Computed values

Mn2RhIr6 intermetallic in C2/m / DFT (r2SCAN) / 3d orbital population per Mn atom (occupied states) 5.6 / centre of gravity of the occupied Mn 3d states with respect to the Fermi energy -2.95 eV / 4d orbital population per Rh atom (occupied states) 8.2 / centre of gravity of the occupied Rh 4d states with respect to the Fermi energy -3.09 eV / 5d orbital population per Ir atom (occupied states) 7.9 / centre of gravity of the occupied Ir 5d states with respect to the Fermi energy -3.68 eV
Rb3Ba2UTe6 in C2/m / r2SCAN+rVV10 / 4p orbital population per Rb atom (occupied states) 6.0 / centroid of the occupied Rb 4p PDOS (E_VBM = 0) -10.73 eV / 5p orbital population per Ba atom (occupied states) 6.0 / centroid of the occupied Ba 5p PDOS (E_VBM = 0) -12.52 eV / 6d orbital population per U atom (occupied states) 2.6 / 5f orbital population per U atom (occupied states) 2.9
NbW2B4 in Immm / DFT (r2SCAN) / 4d orbital population per Nb atom (occupied states) 4.2 / centre of gravity of the occupied Nb 4d states with respect to the Fermi energy -4.69 eV / 5d orbital population per W atom (occupied states) 4.9 / centre of gravity of the occupied W 5d states with respect to the Fermi energy -4.30 eV / 2p orbital population per B atom (occupied states) 2.5 / centre of gravity of the occupied B 2p states with respect to the Fermi energy -6.20 eV
barium yttrium indium sulfide Ba3YInS6 in R-3c / r2SCAN+rVV10 / 5p orbital population per Ba atom (occupied states) 6.0 / centroid of the occupied Ba 5p PDOS (E_VBM = 0) -11.78 eV / 4d orbital population per Y atom (occupied states) 1.8 / 5s orbital population per In atom (occupied states) 0.9 / centroid of the occupied In 5s PDOS (E_VBM = 0) -5.99 eV / 5p orbital population per In atom (occupied states) 1.7
calcium cobalt nickel arsenide CaCoNiAs2 in I-4m2 / DFT (r2SCAN) / 3d orbital population per Co atom (occupied states) 7.9 / centre of gravity of the occupied Co 3d states with respect to the Fermi energy -2.33 eV / 3d orbital population per Ni atom (occupied states) 8.9 / centre of gravity of the occupied Ni 3d states with respect to the Fermi energy -2.38 eV / 4s orbital population per As atom (occupied states) 1.7 / centre of gravity of the occupied As 4s states with respect to the Fermi energy -12.22 eV
Rb2GeO3 in P21/c / DFT (r2SCAN) / 4p orbital population per Rb atom (occupied states) 6.0 / centroid of the occupied Rb 4p PDOS (E_VBM = 0) -9.22 eV / 4s orbital population per Ge atom (occupied states) 0.6 / centroid of the occupied Ge 4s PDOS (E_VBM = 0) -7.16 eV / 4p orbital population per Ge atom (occupied states) 1.0 / centroid of the occupied Ge 4p PDOS (E_VBM = 0) -3.21 eV
Ba2CdBi2 intermetallic in Ibam / r2SCAN+rVV10 / 5p orbital population per Ba atom (occupied states) 6.0 / centroid of the occupied Ba 5p PDOS (E_VBM = 0) -13.95 eV / 4d orbital population per Cd atom (occupied states) 10 / centroid of the occupied Cd 4d PDOS (E_VBM = 0) -9.11 eV / 6s orbital population per Bi atom (occupied states) 1.9 / centroid of the occupied Bi 6s PDOS (E_VBM = 0) -10.30 eV
strontium platinum gallium silicide SrPtGa2Si in Imm2 / DFT (r2SCAN) / 3p orbital population per Si atom (occupied states) 3.1 / centre of gravity of the occupied Si 3p states with respect to the Fermi energy -3.54 eV
yttrium zinc silicide Y2Zn3Si in Pmc21 / DFT (r2SCAN) / 4d orbital population per Y atom (occupied states) 2.5 / centre of gravity of the occupied Y 4d states with respect to the Fermi energy -2.19 eV / 3d orbital population per Zn atom (occupied states) 9.9 / centre of gravity of the occupied Zn 3d states with respect to the Fermi energy -7.45 eV / 3p orbital population per Si atom (occupied states) 3.6 / centre of gravity of the occupied Si 3p states with respect to the Fermi energy -2.77 eV
ordered BaGa1.5Al2.5 in P-4m2 / DFT (r2SCAN) / 3p orbital population per Al atom (occupied states) 2.3 / centre of gravity of the occupied Al 3p states with respect to the Fermi energy -3.10 eV
Na10O3Br4 in I4/mmm / DFT (r2SCAN) / 2p orbital population per O atom (occupied states) 5.4 / centroid of the occupied O 2p PDOS (E_VBM = 0) -0.28 eV / 4p orbital population per Br atom (occupied states) 5.7 / centroid of the occupied Br 4p PDOS (E_VBM = 0) -3.17 eV
Mg8AgSn2 intermetallic in C2/m / DFT (r2SCAN) / 4d orbital population per Ag atom (occupied states) 9.9 / centre of gravity of the occupied Ag 4d states with respect to the Fermi energy -5.66 eV / 5s orbital population per Sn atom (occupied states) 1.8 / centre of gravity of the occupied Sn 5s states with respect to the Fermi energy -7.83 eV / 5p orbital population per Sn atom (occupied states) 4.4 / centre of gravity of the occupied Sn 5p states with respect to the Fermi energy -2.88 eV
PuCoGa intermetallic in P-62m / DFT (r2SCAN) / 4s orbital population per Ga atom (occupied states) 1.0 / centre of gravity of the occupied Ga 4s states with respect to the Fermi energy -6.61 eV / 4p orbital population per Ga atom (occupied states) 2.0 / centre of gravity of the occupied Ga 4p states with respect to the Fermi energy -2.77 eV
HfRu5Al4 intermetallic in P4/mmm / DFT (r2SCAN) / 5d orbital population per Hf atom (occupied states) 2.8 / centre of gravity of the occupied Hf 5d states with respect to the Fermi energy -2.71 eV / 4d orbital population per Ru atom (occupied states) 7.5 / centre of gravity of the occupied Ru 4d states with respect to the Fermi energy -2.11 eV / 3p orbital population per Al atom (occupied states) 2.0 / centre of gravity of the occupied Al 3p states with respect to the Fermi energy -3.56 eV
cubic Pd3Np / DFT (r2SCAN) / 6d orbital population per Np atom (occupied states) 2.5 / centre of gravity of the occupied Np 6d states with respect to the Fermi energy -3.52 eV / 5f orbital population per Np atom (occupied states) 4.0 / centre of gravity of the occupied Np 5f states with respect to the Fermi energy -1.58 eV / 4d orbital population per Pd atom (occupied states) 9.2 / centre of gravity of the occupied Pd 4d states with respect to the Fermi energy -3.38 eV
sodium uranium tantalum oxide Na2UTaO6 in P4mm / r2SCAN+U / 6d orbital population per U atom (occupied states) 1.7 / centroid of the occupied U 6d PDOS (E_VBM = 0) -4.16 eV / 5f orbital population per U atom (occupied states) 2.6 / centroid of the occupied U 5f PDOS (E_VBM = 0) -1.68 eV / 5d orbital population per Ta atom (occupied states) 2.4 / centroid of the occupied Ta 5d PDOS (E_VBM = 0) -4.38 eV
BaPd2Al9 intermetallic in P6/mmm / DFT (r2SCAN) / 5p orbital population per Ba atom (occupied states) 5.9 / centre of gravity of the occupied Ba 5p states with respect to the Fermi energy -14.33 eV / 4d orbital population per Pd atom (occupied states) 9.3 / centre of gravity of the occupied Pd 4d states with respect to the Fermi energy -5.63 eV / 3p orbital population per Al atom (occupied states) 2.2 / centre of gravity of the occupied Al 3p states with respect to the Fermi energy -4.02 eV
C12H24B2F8Na5NdO21 in R32 / r2SCAN+rVV10 / 2p orbital population per C atom (occupied states) 2.3 / centroid of the occupied C 2p PDOS (E_VBM = 0) -5.25 eV / 2p orbital population per O atom (occupied states) 4.8 / centroid of the occupied O 2p PDOS (E_VBM = 0) -2.97 eV / 2p orbital population per F atom (occupied states) 5.6 / centroid of the occupied F 2p PDOS (E_VBM = 0) -4.06 eV
Rb2KYBr6 in P21/c / r2SCAN+rVV10 / 4p orbital population per Rb atom (occupied states) 6.0 / centroid of the occupied Rb 4p PDOS (E_VBM = 0) -8.77 eV / 3p orbital population per K atom (occupied states) 6.0 / centroid of the occupied K 3p PDOS (E_VBM = 0) -11.49 eV / 4d orbital population per Y atom (occupied states) 1.7 / 4p orbital population per Br atom (occupied states) 5.6
indium titanium selenide InTi4Se8 in F-43m / DFT (r2SCAN) / 5s orbital population per In atom (occupied states) 1.0 / centroid of the occupied In 5s PDOS (E_VBM = 0) -6.93 eV / 5p orbital population per In atom (occupied states) 1.5 / 3d orbital population per Ti atom (occupied states) 2.7 / centroid of the occupied Ti 3d PDOS (E_VBM = 0) -2.51 eV / 4p orbital population per Se atom (occupied states) 4.6
C16H12FeN6S4 in P21/c / r2SCAN+rVV10 / 1s orbital population per H atom (occupied states) 0.6 / centre of gravity of the occupied H 1s states with respect to the Fermi energy -7.94 eV / 3p orbital population per S atom (occupied states) 4.3 / centre of gravity of the occupied S 3p states with respect to the Fermi energy -3.49 eV
Mn3ZnGa2 in P4/mmm / DFT (r2SCAN) / 4p orbital population per Ga atom (occupied states) 2.6 / centre of gravity of the occupied Ga 4p states with respect to the Fermi energy -3.85 eV
Nb3HfC2As2 in P3m1 / DFT (r2SCAN) / 5d orbital population per Hf atom (occupied states) 3.0 / 4d orbital population per Nb atom (occupied states) 4.1 / centre of gravity of the occupied Nb 4d states with respect to the Fermi energy -3.65 eV / 2p orbital population per C atom (occupied states) 3.2 / centre of gravity of the occupied C 2p states with respect to the Fermi energy -4.45 eV / 4s orbital population per As atom (occupied states) 1.5
α-Sn2P2O7 in P21/c / DFT (r2SCAN) / 2p orbital population per O atom (occupied states) 4.9 / centroid of the occupied O 2p PDOS (E_VBM = 0) -4.13 eV
strontium nickel phosphide SrNi2P3 in P21/c / DFT (r2SCAN) / 3d orbital population per Ni atom (occupied states) 8.9 / centroid of the occupied Ni 3d PDOS (E_VBM = 0) -2.07 eV / 3p orbital population per P atom (occupied states) 3.9 / centroid of the occupied P 3p PDOS (E_VBM = 0) -3.70 eV
YPd4In6 intermetallic in I-42m / DFT (r2SCAN) / 5p orbital population per In atom (occupied states) 2.0 / centre of gravity of the occupied In 5p states with respect to the Fermi energy -2.78 eV
V4WMn5 intermetallic in P4/mmm / DFT (r2SCAN) / 3d orbital population per V atom (occupied states) 3.9 / centre of gravity of the occupied V 3d states with respect to the Fermi energy -2.02 eV / 5d orbital population per W atom (occupied states) 5.1 / centre of gravity of the occupied W 5d states with respect to the Fermi energy -2.79 eV / 3d orbital population per Mn atom (occupied states) 5.8 / centre of gravity of the occupied Mn 3d states with respect to the Fermi energy -2.47 eV
sodium lithium ruthenium oxide Na3LiRu2O6 in C2/m / DFT (r2SCAN) / 4d orbital population per Ru atom (occupied states) 5.9 / centroid of the occupied Ru 4d PDOS (E_VBM = 0) -3.63 eV / 2p orbital population per O atom (occupied states) 5.0 / centroid of the occupied O 2p PDOS (E_VBM = 0) -4.18 eV
ordered Ta0.5Nb0.5W7 in Cmmm / DFT (r2SCAN) / 5d orbital population per Ta atom (occupied states) 4.0 / centre of gravity of the occupied Ta 5d states with respect to the Fermi energy -2.68 eV / 4d orbital population per Nb atom (occupied states) 4.3 / centre of gravity of the occupied Nb 4d states with respect to the Fermi energy -2.69 eV / 5d orbital population per W atom (occupied states) 4.9 / centre of gravity of the occupied W 5d states with respect to the Fermi energy -3.00 eV
thallium actinium plutonium oxide TlAc2PuO8 in P2/m / DFT (r2SCAN) / 2p orbital population per O atom (occupied states) 4.6 / centroid of the occupied O 2p PDOS (E_VBM = 0) -2.06 eV
sodium thallium indium iodide NaTl3In4I8 in R-3m / r2SCAN+rVV10 / 5p orbital population per I atom (occupied states) 5.3 / centroid of the occupied I 5p PDOS (E_VBM = 0) -2.55 eV
RaCeBr4 in C2/c / r2SCAN+U / 5d orbital population per Ce atom (occupied states) 1.6 / centroid of the occupied Ce 5d PDOS (E_VBM = 0) -3.86 eV / 4f orbital population per Ce atom (occupied states) 1.4 / centroid of the occupied Ce 4f PDOS (E_VBM = 0) -0.98 eV / 4p orbital population per Br atom (occupied states) 5.6 / centroid of the occupied Br 4p PDOS (E_VBM = 0) -5.39 eV